Q: What does LAK on r2SCAN geometries give for an O atom (bonded to 1 In, 1 Ga and 2 Zn; 3.09 Å from the defect) at an O vacancy (charge 0; the missing O was bonded to 3 In; nearest metals In at 1.7 Å, In at 1.8 Å, In at 2.1 Å, Zn at 3.1 Å and In at 3.2 Å) in amorphous InGaZnO4 (remark: such values missed their lab check; a learned potential made the glass)?
A: The quadrupole coupling C_Q of ¹⁷O is -1.75 MHz.

Q: What does LAK on r2SCAN geometries give for an O atom (bonded to 2 In and 1 Zn at 1.90 to 2.08 Å) in In-Ga-Zn oxide (amorphous, 2:1:2 metal atomic ratio) (quenched structure 1, no defects) (remark: such values missed their lab check; a learned potential made the glass)?
A: The quadrupole coupling C_Q of ¹⁷O is 5.44 MHz.